Simulation summary

formula & symmetry & method & remark & excess enthalpy over a mechanical mixture of Fmmm Sc₂Co₃Cu₄ and Fmmm Sc₂Co₃Au₄ [meV/atom] \\
\hline
Sc₂Co₃Cu₂Au₂ & Fmm2, orthorhombic & MACE-MPA-0 (machine-learned potential) & doubtful: the cell and its end members may not have kept one structure & -41.80 \\